First-principles data

crystal	symmetry	functional	maximum ρλ over the transport axes [×10⁻¹⁶ Ω m²]
Zn1 Zr8	I4/mmm	r²SCAN	18.1
NbRh5	Cmmm	r²SCAN	12.1